- α-quartz SiO2(0001) with 9.7 geminal silanols per nm², after adding 2.8 HF per nm², one impact of a neutral 25 eV Ar atom, incident along the normal, on a line that passes 1.49 Å from H 2.4 Å above the top and 1.65 Å from O 1.6 Å above the top, slab at 0 K, at the moment of the greatest force on the projectile: r²SCAN+rVV10 on r²SCAN geometries (remark: not checked against measurements; one trajectory, not a mean) potential energy relative to the slab at rest and the projectile at infinity 9.01 eV
- bare W(110), N atom (bonded to 2 C and Hf) of intact adsorbed Hf(NEtMe)4, coverage 0.67 per nm²: r²SCAN ΔSCF on r²SCAN+rVV10 geometries (remark: its lab check passed, but had no case like this; the hole is probably overscreened in this small cell; a charge-transfer final state, so the main line may lie higher) N 1s core-level binding energy relative to E_F (calibrated against one experimental peak) 398.10 eV
- a-InGaZnO (In:Ga:Zn = 1:4:1), Ga atom (neighbours O at 1.81, 1.84 and 1.91 Å; H at 1.56 Å; nearest metal In at 3.19 Å; 1.56 Å from the defect) at an O vacancy holding two H (charge 0; as two H on metals; the missing O was bonded to 3 Ga; nearest metals Ga at 2.1 Å, Ga at 2.3 Å, Ga at 2.9 Å, Zn at 3.0 Å and Ga at 3.2 Å): r²SCAN ΔSCF (remark: not checked against measurements; a learned potential made the glass; includes a lasting rearrangement of the glass) Ga 2p core-level binding energy shift relative to the Ga average in the defect-free film 0.00 eV
- a-InGaZnO (In:Ga:Zn = 3:2:1), O atom (neighbours In at 2.06 Å (which has 5 O), In at 2.07 Å (5 O), In at 2.08 Å (6 O); 2.41 Å from the defect) at an O vacancy (charge +2; the missing O was bonded to 4 In; nearest metals In at 2.4 Å, In at 2.4 Å, In at 2.6 Å, In at 2.7 Å and Ga at 3.3 Å): r2SCAN (remark: such values missed their lab check; a learned potential made the glass; includes a lasting rearrangement of the glass) nuclear quadrupole coupling constant C_Q of ¹⁷O 4.28 MHz, asymmetry η_Q of the quadrupole coupling tensor 0.48
- wurtzite AlN, complex formed by Si replacing Al and Y replacing Al, charge 0, C1 symmetry, atom: the defect's Si, with 4 N as neighbours: RPBE at r²SCAN's lattice Einstein frequency along the stiffest axis (all other atoms fixed) 554 cm^-1
- substitutional N on an O site near the amorphous HfO2/amorphous InGaZn4O7 interface, a-HfO2 side, 5.5 Å from interface 2, site with 4 Hf nearest neighbors: TASK (remark: one site in one model; a metastable level in HSE06; includes a wider rearrangement of the stack; not converged with the cell's size; the same calculation in HSE06 missed its lab check) E(+4/+3) − E_V, with E_V of amorphous InGaZn4O7 1.22 eV, E(+3/+2) − E_V, with E_V of amorphous InGaZn4O7 1.94 eV, E(+2/+1) − E_V, with E_V of amorphous InGaZn4O7 1.81 eV, E(+1/0) − E_V, with E_V of amorphous InGaZn4O7 1.28 eV
- reaction Ru(C2H5)Cp(CO)2* → Ru(C2H5)(CO)2* + (Cp)* on Ru(10-15) precovered with 4.1 C2H5 per nm², cell cross-section 1.69 nm^2: RPBE//rev-vdW-DF2 (remark: the barrier may be far too high, as the path may not begin at the reactant's lowest pose; the saddle has no imaginary mode on a rigid slab; DFT didn't follow the whole path; the reactant is unbound in this method, so this means little) activation energy from the adsorbed reactant 1.46 eV
- zinc-blende InP (space group F-43m), O on P's site next to Si on In's site, charge +1, spin 1/2, about Cs symmetry, nucleus: In with 4 P at 2.55 to 2.59 Å, 4.19 Å from the atom with the most spin, mean of 2 alike: r²SCAN on HSE06 geometries (remark: this charge is never the stable one; the isotropic part lacks core polarization; in a test radical the isotropic part was over 25% off the all-electron value) indium-115 isotropic HFC constant 62.2 MHz, anisotropic ¹¹⁵In hyperfine interaction constant b (A∥ = a + 2b) 2.77 MHz